Computed values

| Formula | Case | Functional | Remark | Result |
|---|---|---|---|---|
| N on O's site in amorphous Ga-Zn oxide (Ga:Zn = 1:1) | at an O site originally bonded to Ga at 1.83 Å, Zn at 1.97 Å, Zn at 2.07 Å, Zn at 2.31 Å | HSE06 (relaxed in HSE06) | a learned potential made the glass; not checked against measurements, and a related check on crystals missed; one site in one model | reaction energy of filling the O vacancy (negative if favourable) (from ½N2, charge 0 when empty and -1 when filled, Fermi level at the conduction band minimum) -0.21 eV; reaction energy of filling the O vacancy (negative if favourable) (from ½N2, charge +2 when empty and -1 when filled, Fermi level at the conduction band minimum) -2.21 eV |
| one N atom replacing one O atom in a-InGaZnO4 at a reduced density of 5.24 g/cm³ | O site, originally CN = 4 with r(Ga–O) = 1.86, 1.90 Å and r(Zn–O) = 2.03, 2.27 Å | HSE06 (relaxed in HSE06) | a learned potential made the glass; not checked against measurements, and a related check on crystals missed; one site in one model | reaction energy of filling the O vacancy (negative if favourable) (from ½N2, charge 0 when empty and -1 when filled, Fermi level at the conduction band minimum) -0.84 eV; reaction energy of filling the O vacancy (negative if favourable) (from ½N2, charge +2 when empty and -1 when filled, Fermi level at the conduction band minimum) -0.53 eV |
| N on O's site in amorphous In-Zn oxide (In:Zn = 2:1) | at an O site originally bonded to Zn at 1.90 Å, In at 2.05 Å, In at 2.08 Å | HSE06 (relaxed in HSE06) | a learned potential made the glass; not checked against measurements, and a related check on crystals missed; one site in one model; includes a lasting rearrangement of the glass | reaction energy of filling the O vacancy (negative if favourable) (from ½N2, charge 0 when empty and -1 when filled, Fermi level at the conduction band minimum) 1.15 eV; reaction energy of filling the O vacancy (negative if favourable) (from ½N2, charge +2 when empty and -1 when filled, Fermi level at the conduction band minimum) 1.63 eV |
| substitutional F on the O site in amorphous In-Ga-O (In:Ga = 3:1) | at an O site with original In–O bond lengths of 2.06, 2.07 and 2.10 Å | HSE06 (relaxed in HSE06) | a learned potential made the glass; not checked against measurements; one site in one model | reaction energy of filling the O vacancy (negative if favourable) (from ½F2, charge +2 when empty and +1 when filled, Fermi level at the conduction band minimum) -4.03 eV |
| substitutional N on the O site in amorphous In-Zn-O (In:Zn = 5:1) | O site, originally CN = 4 with r(Zn–O) = 1.97, 2.01 Å and r(In–O) = 2.16, 2.18 Å | HISS | a learned potential made the glass; not checked against measurements, and a related check on crystals missed; one site in one model | reaction energy of filling the O vacancy (negative if favourable) (from ½N2, charge 0 when empty and -1 when filled, Fermi level at the conduction band minimum) -0.50 eV; reaction energy of filling the O vacancy (negative if favourable) (from ½N2, charge +2 when empty and -1 when filled, Fermi level at the conduction band minimum) 0.29 eV |
| fluorine substituting for oxygen in amorphous Ga2O3 | at an O site with original Ga–O bond lengths of 1.83, 1.90 and 1.93 Å | HSE06 | a learned potential made the glass; not checked against measurements; one site in one model | reaction energy of filling the O vacancy (negative if favourable) (from ½F2, charge 0 when empty and +1 when filled, Fermi level at the conduction band minimum) -3.58 eV; reaction energy of filling the O vacancy (negative if favourable) (from ½F2, charge +2 when empty and +1 when filled, Fermi level at the conduction band minimum) -5.60 eV |
| N_O defect in a-In-Ga-Zn-O with a cation ratio of In:Ga:Zn = 4:2:3 | averaged over sites | HSE06 (relaxed in HSE06) | a learned potential made the glass; not checked against measurements, and a related check on crystals missed; the sites that gave a value needn't be typical | reaction energy of filling the O vacancy (negative if favourable) (from ½N2, charge +2 when empty and -1 when filled, Fermi level at the conduction band minimum) 0.53 eV |
| N_O defect in a-In-Ga-Zn-O with a cation ratio of In:Ga:Zn = 2:1:2 | where the host O had bonds of 1.80 Å to Ga, 1.96 Å to Zn and 2.10 Å to In | DD-PBE0 | a learned potential made the glass; not checked against measurements, and a related check on crystals missed; one site in one model | reaction energy of filling the O vacancy (negative if favourable) (from ½N2, charge 0 when empty and -1 when filled, Fermi level at the conduction band minimum) 0.52 eV; reaction energy of filling the O vacancy (negative if favourable) (from ½N2, charge +2 when empty and -1 when filled, Fermi level at the conduction band minimum) -0.69 eV |
| F_O defect in a-In-Ga-Zn-O with a cation ratio of In:Ga:Zn = 3:2:1 | O site, originally CN = 4 with r(Ga–O) = 1.98, 2.11 Å and r(In–O) = 2.12, 2.19 Å | HSE06 | a learned potential made the glass; not checked against measurements; one site in one model | reaction energy of filling the O vacancy (negative if favourable) (from ½F2, charge 0 when empty and +1 when filled, Fermi level at the conduction band minimum) -4.26 eV; reaction energy of filling the O vacancy (negative if favourable) (from ½F2, charge +2 when empty and +1 when filled, Fermi level at the conduction band minimum) -4.38 eV |
| fluorine substituting for oxygen in amorphous In2O3 | O site originally coordinated by four In atoms at 2.12, 2.13, 2.26 and 2.36 Å | HSE06 | a learned potential made the glass; not checked against measurements; one site in one model | reaction energy of filling the O vacancy (negative if favourable) (from ½F2, charge 0 when empty and +1 when filled, Fermi level at the conduction band minimum) -4.66 eV; reaction energy of filling the O vacancy (negative if favourable) (from ½F2, charge +2 when empty and +1 when filled, Fermi level at the conduction band minimum) -4.21 eV |
| N_O defect in a-In-Ga-Zn-O with a cation ratio of In:Ga:Zn = 1:3:2 | fourfold-coordinated O site, originally 1.85 Å from Ga, 2.06 and 2.12 Å from two In, 2.47 Å from Zn | HISS | a learned potential made the glass; not checked against measurements, and a related check on crystals missed; one site in one model | reaction energy of filling the O vacancy (negative if favourable) (from ½N2, charge 0 when empty and -1 when filled, Fermi level at the conduction band minimum) -0.31 eV; reaction energy of filling the O vacancy (negative if favourable) (from ½N2, charge +2 when empty and -1 when filled, Fermi level at the conduction band minimum) -2.33 eV |
| F_O defect in a-In-Ga-Zn-O with a cation ratio of In:Ga:Zn = 3:1:1 | at an O site with original In–O bond lengths of 2.06, 2.06 and 2.17 Å | HSE06 | a learned potential made the glass; not checked against measurements; one site in one model | reaction energy of filling the O vacancy (negative if favourable) (from ½F2, charge 0 when empty and +1 when filled, Fermi level at the conduction band minimum) -3.89 eV; reaction energy of filling the O vacancy (negative if favourable) (from ½F2, charge +2 when empty and +1 when filled, Fermi level at the conduction band minimum) -4.44 eV |